{"compound": "La3PrZr4O14", "space_group": "R-3m", "method": "DFT-r2SCAN", "mean atoms-in-molecules (AIM) basin volume for La [Å³]": 18.2, "mean atoms-in-molecules (AIM) basin volume for Pr [Å³]": 17.2, "mean atoms-in-molecules (AIM) basin volume for Zr [Å³]": 10.2, "mean atoms-in-molecules (AIM) basin volume for O [Å³]": 14.5}